| formula | symmetry | theory | remark | formation energy per atom [eV atom⁻¹] |
|---|---|---|---|---|
| monoclinic ordered Cd0.25Mg0.75Se0.5Te0.5 | Pm | BLYP+D3 | doubtful: it includes the strain energy of another functional's geometry | -1.10 |